| compound | system | theory | remark | surface stress f_xx (x along the 7.86 Å cell edge, tensile > 0) [N/m] | surface stress σ_s perpendicular to the 7.86 Å cell vector (negative if compressive) [N/m] | absolute off-diagonal component of the surface stress tensor, with one axis along the 7.86 Å cell edge [N/m] |
|---|---|---|---|---|---|---|
| free-standing (0001) film of 4 cation layers cut from hexagonal (P-3m1) La2O3 | 2×2 slab with NH3 adsorbed on both sides, 1 per 53 Å² on each, indexed to a 3.9 × 3.9 × 6.1 Å cell | r²SCAN+rVV10 | not checked against measurements | 2.83 | 2.85 | 0.01 |